First-principles data

## hexagonal (wurtzite) ZnO(10-10), starting from the bare surface, with 2 Cl in place of O at 0.7 per nm², recoil ejection of ZnCl from the surface, 7.225 eV recoil along the outward surface normal applied to ZnCl as a unit, bridging ligands included, 2 Zn-O, 1 Zn-Cl and 1 Cl-Zn surface bonds, Zn 1.71 Å beneath the topmost atom, 1.34 nm² supercell, T = 0 K, single MD trajectory, fragment taken as the kicked atoms with any ligands carried along, less any that detached
r2SCAN molecular dynamics results
remark: may be off, as the trajectory didn't conserve energy well
local magnetic moment of the ejected fragment (atomic spheres) at 202.6 fs: 0.00 μ_B
local magnetic moment of the ejected fragment (atomic spheres) at 271.6 fs: 0.00 μ_B

## aminated monoclinic HfO2(001), with 3.8 bridging NH2 and 3.8 bridging OH per nm², then modified (added HCl: 5.7 per nm²), recoil ejection of Cl from the surface, kick along the outward normal to the Cl atom, which has no covalent bonds to the surface and lies 0.08 Å below the highest atom, 1.06 nm² cell at 0 K, one trajectory after a recoil of 1.248 eV, the departing fragment being the kicked atoms with any ligands that hung on them, less any that have broken away
r2SCAN molecular dynamics results
remark: may be off, as the trajectory didn't conserve energy well
local magnetic moment of the ejected fragment (atomic spheres) at 20.8 fs: 0.00 μ_B
local magnetic moment of the ejected fragment (atomic spheres) at 41.8 fs: 0.00 μ_B
local magnetic moment of the ejected fragment (atomic spheres) at 70.3 fs: 0.00 μ_B
local magnetic moment of the ejected fragment (atomic spheres) at 104.8 fs: 0.00 μ_B
local magnetic moment of the ejected fragment (atomic spheres) at 136.3 fs: 0.00 μ_B
local magnetic moment of the ejected fragment (atomic spheres) at 179.8 fs: 0.00 μ_B